Compound & System & Functional & Remark & Result \\
\hline
amorphous SiO₂ with 4.1×10¹⁴ OH/cm² & reaction C2H3O2* + H2 → AcOH + H* at a full inhibitor layer of acetic acid (bound by AcOH + OH* → C2H3O2* + H2O; 3.4 per nm²), A = 1.45 nm², P = 10 Pa & transition-state theory on ωB97M-V//r²SCAN+rVV10 & r2SCAN+rVV10 missed its lab check on layers' densities and losses; one patch of a glass that a learned potential made; the slab has a lower form & Arrhenius activation energy of the reaction from the adsorbed state (250 °C) 1.88 eV; log10 of the rate constant of the reaction from the adsorbed state in s⁻¹ (250 °C) -8.1; log10 of the reverse rate constant in s⁻¹ (250 °C) 1.5; Arrhenius activation energy of desorption of the gaseous product (250 °C) 0.41 eV; log10 of the rate constant of desorption of the gaseous product in s⁻¹ (250 °C) 12.2; log10 of the reaction probability per collision (250 °C) -20.8 \\
amorphous HfO₂ with 6.7×10¹⁴ OH/cm² & reaction [C6H6N]* + Hf(MeCp)2Me2 → Me* + [C6H6N]Hf(MeCp)2Me (Hf(MeCp)2Me2 = dimethylbis(methylcyclopentadienyl)hafnium) at a full inhibitor layer of aniline (bound by aniline + OH* → C6H6N* + H2O; 4.2 per nm²), less one molecule per cell,, A = 1.19 nm², P = 10 Pa & transition-state theory on HSE06-D3(BJ)//r²SCAN+rVV10 & not checked against measurements; from a constrained structure, not a true saddle; one patch of a glass that a learned potential made; with estimated vibrations & Arrhenius activation energy of the reaction from the adsorbed state (250 °C) 1.84 eV; log10 of the rate constant of the reaction from the adsorbed state in s⁻¹ (250 °C) -6.5; log10 of the reverse rate constant in s⁻¹ (250 °C) -2.4; log10 of the reaction probability per collision (250 °C) -17.2 \\
amorphous Si₃N₄ surface with 4.3 NH₂ nm⁻² and 4.3 NH nm⁻² & reaction N-H* + Hf(NEtMe)4 → N-Hf(NEtMe)3* + HNEtMe (Hf(NEtMe)4 = tetrakis(ethylmethylamido)hafnium) at a full inhibitor layer of acetic acid (bound by AcOH + NH2* → C2H3O2* + NH3; 4.3 per nm²), less one molecule per cell,, A = 1.16 nm², P = 10 Pa & transition-state theory on r²SCAN+rVV10 & not checked against measurements; crowded by its periodic images; its edge-sharing tetrahedra may be unusually reactive; one patch of a glass that a learned potential made; the slab has a lower form; with estimated vibrations & Arrhenius activation energy of the reaction from the adsorbed state (250 °C) 1.27 eV; log10 of the prefactor of the reaction from the adsorbed state in s⁻¹ (250 °C) 13.1; log10 of the rate constant of the reaction from the adsorbed state in s⁻¹ (250 °C) 0.9 \\
bare tungsten(110) & reaction Zr(NMe2)4 → C8H23N4Zr* + H* (by C-H scission; Zr(NMe2)4 = tetrakis(dimethylamido)zirconium) at a full inhibitor layer of acetylacetone (enol) (bound by Hacac → C5H7O2* + ½ H2; 2.7 per nm²), A = 1.48 nm², P = 10 Pa & transition-state theory on rev-vdW-DF2//r²SCAN+rVV10 & not checked against measurements; an unconfirmed saddle; with estimated vibrations & Arrhenius activation energy of the reaction from the adsorbed state (250 °C) 1.80 eV; log10 of the rate constant of the reaction from the adsorbed state in s⁻¹ (250 °C) -9.4; log10 of the reaction probability per collision (250 °C) -23.2 \\
amorphous Al₂O₃ with 7.2×10¹⁴ OH/cm² & reaction O-H* + MoO2Cl2 → O-MoO2Cl* + HCl at a full inhibitor layer of pivalic acid (bound by tBuCOOH + OH* → C5H9O2* + H2O; 3.6 per nm²), less one molecule per cell,, A = 1.11 nm², P = 10 Pa & transition-state theory on rev-vdW-DF2//r²SCAN+rVV10 & not checked against measurements; from a constrained structure, not a true saddle; one patch of a glass that a learned potential made; the slab has a lower form; the true top may be higher; with estimated vibrations & Arrhenius activation energy of the reaction from the adsorbed state (400 °C) 0.98 eV; log10 of the rate constant of the reaction from the adsorbed state in s⁻¹ (400 °C) 5.9; log10 of the reaction probability per collision (400 °C) -5.7 \\
bare ruthenium(0001) & reaction HfCp(NMe2)3 → C11H22HfN3* + H* (by C-H scission; HfCp(NMe2)3 = (cyclopentadienyl)tris(dimethylamido)hafnium) at a full inhibitor layer of 1-hexyne (bound by BuCCH → C6H9* + ½ H2; 6.3 per nm²), less one molecule per cell,, A = 1.57 nm², P = 10 Pa & transition-state theory on optB88-vdW//r²SCAN+rVV10 & not checked against measurements; from a constrained structure, not a true saddle; with estimated vibrations & Arrhenius activation energy of the reaction from the adsorbed state (250 °C) 5.17 eV; log10 of the rate constant of the reaction from the adsorbed state in s⁻¹ (250 °C) -41.5; log10 of the reaction probability per collision (250 °C) -54.2 \\
clean TiN(100) surface & reaction [C4H10N]* + MoO2Cl2 → Cl* + [C4H10N]MoO2Cl* at a full inhibitor layer of butylamine (bound by BuNH2 → C4H10N* + ½ H2; 5.6 per nm²), A = 1.78 nm², P = 10 Pa & transition-state theory on rev-vdW-DF2//r²SCAN+rVV10 & not checked against measurements; from a constrained structure, not a true saddle; the top may be a constrained point on the way into the layer; with estimated vibrations & Arrhenius activation energy of the reaction from the adsorbed state (400 °C) 0.65 eV; log10 of the rate constant of the reaction from the adsorbed state in s⁻¹ (400 °C) 7.3; log10 of the reverse rate constant in s⁻¹ (400 °C) -10.4; log10 of the reaction probability per collision (400 °C) -6.1 \\
amorphous TiO₂ with 4.1×10¹⁴ OH/cm² & reaction O-H* + Hf(NMe2)4 → O-Hf(NMe2)3* + HNMe2 (Hf(NMe2)4 = tetrakis(dimethylamido)hafnium) at a full inhibitor layer of acetylacetone (enol) (bound by Hacac + OH* → C5H7O2* + H2O; 2.0 per nm²), A = 1.46 nm², P = 10 Pa & transition-state theory on optB88-vdW//r²SCAN+rVV10 & not checked against measurements; one patch of a glass that a learned potential made; with estimated vibrations & Arrhenius activation energy of the reaction from the adsorbed state (250 °C) 0.65 eV; log10 of the rate constant of the reaction from the adsorbed state in s⁻¹ (250 °C) 6.8; log10 of the reverse rate constant in s⁻¹ (250 °C) -0.1; log10 of the reaction probability per collision (250 °C) -4.8 \\